Calculated properties

* clean NiAl(110) slab, Cr atom (bonded to 6 C) of intact adsorbed Cr(CO)6, adsorbed at a surface density of 1.08 × 10¹⁴ per cm²: r2SCAN+rVV10 (remark: at best metastable, as a reacted form is lower) d_min(Cr–C) 1.85 Å, longest Cr–C bond 2.09 Å, height z (z = 0 at the top heavy atom of the adsorbate-free surface) 2.5 Å